Calculated properties

Within DFT-r2SCAN, Si dangling-bond defect backed by Ge, O and Si, one each, near the interface of HfO2/SiO2 on Si0.75Ge0.25(001) strained to Si (0.6 Å into the Si0.75Ge0.25 from interface 1, the upper (001) face of Si0.75Ge0.25 against SiO2, total charge 0, reaction: Si-H + H2S → Si-SH + H2) (remark: one path at one site in one model; an end point may not be fully relaxed; the reactants have a lower arrangement; not checked against measurements) is found to have an E_TS − E_IS of 3.50 eV.
Within r2SCAN on HSE06 geometries, a pair made of an O monovacancy and O-site S in monoclinic HfO2 (charge -1, spin 1/2, on the O site with 3 Hf at a mean 2.08 Å and the O site with 3 Hf at a mean 2.08 Å, about C1 symmetry, nucleus: Hf with 7 O at 2.05 to 2.24 Å, 3.49 Å from the atom with the most spin) (remark: this charge is never the stable one) is found to have a Voronoi spin population of the atom of 0.013 electrons.
An O atom (neighbours Zn at 1.98 Å (which has 5 O), In at 2.01 Å (4 O), In at 2.04 Å (4 O); 3.12 Å from the defect) at an O vacancy holding one H (charge +1; as H on metal; the missing O was bonded to 2 In and 1 Ga; nearest metals Ga at 1.8 Å, In at 2.5 Å, In at 2.5 Å, Zn at 3.2 Å and In at 3.6 Å) in amorphous In-Ga-Zn oxide (In:Ga:Zn = 5:1:6) was studied in DFT-r2SCAN (remark: such values missed their lab check; a learned potential made the glass), where its electric quadrupole coupling constant C_Q of the O-17 nucleus equals 6.44 MHz and its EFG asymmetry parameter η equals 0.40.
Within PBE0-D3(BJ)/SMD//B3LYP-D4, the aqueous cleavage of the Si-N bond of SiF3-N(SiH3)2 (a cluster model of silicon nitride) by H2O2 with its O-O bond intact (3 further explicit waters, etchant at 1 mol/L, an alternative to the lowest path found, associative path) (remark: this method missed its lab check; ωB97M-V's Si-N barriers are far below those from measured etch rates) is found to have a Gibbs free energy barrier at 25 °C (largest rise from the reactants or any preceding minimum) of 52.2 kJ/mol.
Within rev-vdW-DF2, HCOOH* → COOH* + H* on Mo(110) precovered with 7.1 CO/nm² (1.12 nm² cell) (remark: this method missed its lab check on clean surfaces' barriers; the barrier may be too high, as the path starts above the reactants' lowest state; any barrier to entering the layer is left out) is found to have a transition-state energy relative to the gas-phase reactant of -1.00 eV.
Within CCSD(T)//ωB97X-D3(BJ), the gas-phase ion-pair formation e⁻ + AlCl2(dmae) → AlCl(dmae)⁺ + Cl⁻ + e⁻ (dmae: 2-dimethylaminoethoxo) (remark: not checked against measurements) is found to have a 0 K thermochemical threshold energy of 7.48 eV.
[La(C6H6O7)(H2O)7]+ in aqueous media (capped square antiprismatic, singlet, ligand bound by 2 carboxyl O, protonated at alcohol O and carboxyl O; ligand, in any protonation state: citrate) was studied in B3LYP-D4/C-PCM with no outer waters, where its harmonic wavenumber of the highest-frequency mode equals 3841 cm^-1.
SiH3SiH2 on Si-precovered (14.8 nm⁻²), Si-terminated Mo3Si(110) (1.35 nm² cell) was studied in r2SCAN+rVV10//rev-vdW-DF2 (remark: the same calculation in rev-vdW-DF2 missed its lab check on clean surfaces; the layer has a lower arrangement that the search missed), where its energy of formation from SiH4(g) and H2(g) equals -0.65 eV.